First-principles data

Task: estimate the one-shot HSE06 on r²SCAN+rVV10 orbitals and geometries result for a free-standing (0001) film of 6 cation layers cut from wurtzite (P63mc) AlN (2×2 cell, with 2 × (F⁻ added on the positive face and H⁺ added on the negative face) per 33 Å² cell) (remark: not checked against measurements; sensitive to the arrangement of H; the k-mesh can miss a band edge).
Answer: electron affinity (from the bulk band edge, polarization's positive face) 2.82 eV and electron affinity (from the bulk band edge, polarization's negative face) 2.31 eV

Task: estimate the HSE06 result for CrB-type niobium monoboride (remark: not checked against measurements).
Answer: Fermi surface area summed over both spins 21.0 Å⁻², mean Fermi velocity 7.89 ×10⁵ m/s and density of states at the Fermi level 0.199 states/(eV atom)

Task: estimate the r²SCAN result for C (carbon) [Fd-3m, #227] (shear plane (111), shear direction [11-2], constant isotropic confining pressure 4 GPa, all other stresses relaxed, stress and strain zeroed after pressurization).
Answer: strain enthalpy (at 1.4% shear strain) 1.8 meV/atom, strain enthalpy (at 3.5% shear strain) 11.1 meV/atom, strain enthalpy (at 7% shear strain) 43.6 meV/atom, strain enthalpy (at 10.5% shear strain) 95.7 meV/atom, strain enthalpy (at 14% shear strain) 165.5 meV/atom and strain enthalpy (at 17.5% shear strain) 250.9 meV/atom

Task: estimate the r²SCAN result for an In atom (neighbours O at 2.12, 2.19, 2.20, 2.28, 2.30 and 2.31 Å; nearest metal Ga at 3.13 Å; 3.01 Å from the defect) at interstitial H (charge 0; as H on metal; nearest metals In at 2.2 Å, In at 2.6 Å, Ga at 2.6 Å, In at 2.7 Å and In at 3.0 Å) in amorphous In-Ga-Zn-O (In:Ga:Zn = 4:1:1) (remark: a learned potential made the glass; the structure isn't a minimum in HSE06; this method's Ga and In couplings were 30 to 70% too small in two measured radicals; the isotropic part lacks core polarization; this form is never the stable one in HSE06).
Answer: isotropic ¹¹⁵In hyperfine coupling -30.4 MHz, principal ¹¹⁵In hyperfine value (smallest in size) -29.9 MHz, principal ¹¹⁵In hyperfine value (middle in size) -30.5 MHz and principal ¹¹⁵In hyperfine value (largest in size) -30.7 MHz